First-principles data

At the r2SCAN meta-GGA level, ZrIr3 on β-Ga2O3(100) shows a γ_int of 0.30 J/m². According to r2SCAN meta-GGA, Zr5Ge3 on top of AlAs(001) has a γ_int of 0.39 J/m². At the r2SCAN meta-GGA level, ZrGa2 on top of ZnO(000-1) shows a γ_int of -2.06 J/m². According to r2SCAN meta-GGA, RhSn on diamond(110) has a γ_int of 4.43 J/m². At the r2SCAN meta-GGA level, Cr3Si on top of Si(001), with S segregation shows a γ_int of 1.65 J/m². According to r2SCAN meta-GGA, Ta5B6 on Si(001) has a γ_int of 1.87 J/m². At the r2SCAN meta-GGA level, BeCo on 4H-SiC(000-1) shows a γ_int of 1.09 J/m². At the r2SCAN meta-GGA level, MgRh on top of AlGaN2(000-1) shows a γ_int of 1.90 J/m². At the r2SCAN meta-GGA level, ScPd3 on top of ZnS(110) shows a γ_int of 0.13 J/m². At the r2SCAN meta-GGA level, Gd3Si5 on N-terminated diamond(111) shows a γ_int of 2.91 J/m². At the r2SCAN meta-GGA level, PtSi on top of Ga2AsP(001) shows a γ_int of 0.72 J/m². According to r2SCAN meta-GGA, ReO3 on top of ZnO(0001) has a γ_int of 0.77 J/m². At the r2SCAN meta-GGA level, Pd2B on top of GaAs(110) shows a γ_int of 0.62 J/m². At the r2SCAN meta-GGA level, NiGe on top of CdS(0001) shows a γ_int of 1.00 J/m². At the r2SCAN meta-GGA level, Ta5Si3 on top of Si(111), with Sb segregation shows a γ_int of 1.42 J/m². According to r2SCAN meta-GGA, ScPd on InAlAs2(001) has a γ_int of 0.03 J/m².